First-principles data

Q: What does MS2 give for a free-standing 2D crystal of TaS$_2$ (two monolayers stacked with a 180° twist, sulfur over hollow sites)?
A: The vacuum work function is 6.09 eV.

Task: estimate the PBE+D3(BJ) result for a free-standing 2D crystal of NbS$_2$.
Answer: vacuum work function 5.30 eV